DFT results

An O atom (neighbours Ga at 1.88 Å (which has 4 O), In at 2.07 Å (5 O), In at 2.12 Å (5 O); 2.76 Å from the defect) at an O vacancy holding one H (charge +1; as H on metal; the missing O was bonded to 2 Ga and 1 Zn; nearest metals Zn at 2.0 Å, Ga at 2.5 Å, Ga at 3.3 Å, In at 3.6 Å and In at 3.7 Å) in low-density a-InGaZnO₄ model with ρ = 4.75 g·cm⁻³ was studied in DFT (r2SCAN) (remark: such values missed their lab check; a learned potential made the glass; includes a lasting rearrangement of the glass), where its electric quadrupole coupling constant C_Q of the O-17 nucleus equals 5.46 MHz and its EFG asymmetry parameter η equals 0.46.